DFT-HSE06 gives Sr2YCu2AlO7 (No. 46) a theoretical bandgap of 2.8 eV. r²SCAN+rVV10 predicts that TlDyS2 (R-3m) (remark: 4f levels left out) has a theoretical bandgap of 1.7 eV. DFT-HSE06 predicts that the Ni-Pt compound Ni3Pt2 (No. 11) has a theoretical bandgap of 0.0 eV. DFT-r2SCAN predicts that double perovskite La2CuIrO6 (No. 2) has a theoretical bandgap of 0.0 eV. r²SCAN+rVV10 predicts that Rb2ZnAsH (P21/m) has a theoretical bandgap of 1.9 eV. DFT-HSE06 gives AgSn2TeSe2 (No. 36) a theoretical bandgap of 0.0 eV. r²SCAN+rVV10 gives CaAuBi2 (P4/nmm) a theoretical bandgap of 0.0 eV. DFT-HSE06 predicts that the magnesium aluminum oxide MgAl2O4 (No. 160) has a theoretical bandgap of 6.4 eV.